Calculated properties

Q: What does r²SCAN give for Mo₃B₂ in P4/mbm, tetragonal?
A: The resistivity at 300 K is 21.4 μΩ cm.